First-principles data

r2SCAN+rVV10 predicts that NaLiTiOF$_4$ in Pnma has a density ρ of 2.73 g/cm^3 and an E$_{coh}$ of 5.09 eV/atom. DFT-r2SCAN gives LuAl$_4$C$_3$N(01$\bar{1}$1) surface in P3m1 a specific surface energy of 1.81 J m⁻². r2SCAN+rVV10 predicts that InTa$_2$AsSe$_2$ in P$\bar{6}$m2 has a total magnetic moment per atom of 0.00 μB per atom. r2SCAN+rVV10 predicts that BPH$_4$ in Pmma has a bulk modulus B$_0$ of 19 GPa.